Simulation summary

Q: What does HSE06 give for substitutional vanadium on the Nb site in ilmenite lithium niobate (1 of 8 replaced)?
A: The substitution energy is 1.36 eV.

Q: What does r2SCAN give for a Ni_Zn center in Al3ZnNb2 (P6_3/mmc) (1 of 6 replaced)?
A: The substitution energy is -1.48 eV.

Q: What does PBEsol give for a Sn_In center in InBiAg2S4 (Pmn2_1) (1 of 4 replaced) (remark: doubtful: the moment doesn't fit the electron count, so bands are partly filled on this k-mesh)?
A: The net spin moment of the cell is 0.714 μB and the largest spin moment on one atom is 0.090 μB.

Task: estimate the PET-MAD-S 1.6 (machine-learned potential) result for a Br_B center in AlB2-type magnesium diboride (1 of 48 replaced).
Answer: substitution energy 2.77 eV